Computed values

Formula & Space group & System & Method & Remark & Smallest-magnitude principal value of the ⁹³Nb hyperfine tensor [MHz] & Intermediate-magnitude principal value of the ⁹³Nb hyperfine tensor [MHz] & Principal component of A(⁹³Nb) with the largest absolute value [MHz] & Core-polarisation contribution to A_iso(⁹³Nb) [MHz] \\
\hline
monoclinic HfO2 & P2_1/c & vacancy–niobium defect pair (VO–NbHf), charge -3, spin 1, on the O site with 3 Hf at a mean 2.08 Å, about C1 symmetry, nucleus: Nb with 4 O at 2.10 to 2.24 Å and 1 Hf at 2.78 Å, part of the defect and with the most spin & DFT-HSE06 & transition-metal guests' couplings missed their lab check; the ground state is unsure; much of the isotropic part may be the PAW potential's error; the PAW potential put a test molecule's isotropic part far off; the orbital term is left out, and may be large & -5.08 & -47.5 & -87.7 & -35.8 \\